{"formula": "CuAl2", "sg": "I4/mcm", "case": "K on Cu's site, rich limits set by the pure elements or spontaneous vacancies, ignoring other compounds", "xc": "r2SCAN", "remark": "not checked against measurements", "defect formation energy of dissolved K, Cu-rich chemical potentials, bulk K reference [eV]": 5.65, "defect formation energy of dissolved K, Al-rich chemical potentials, bulk K reference [eV]": 5.16}
{"formula": "Ta2AlC", "sg": "#194", "case": "substitutional potassium on the aluminum site (K_Al)", "xc": "r2SCAN", "remark": "not checked against measurements", "solution energy of K relative to bulk K and bulk Al [eV]": 5.89}